Ga3InAsSb3 [Pmm2]
functional: PET-OMAD-S (machine-learned potential)
volume: 28 Å³/atom

BaCuZn2 [R-3m], (11-20) surface, 4.3 Å film
functional: r²SCAN
work function: 2.8 eV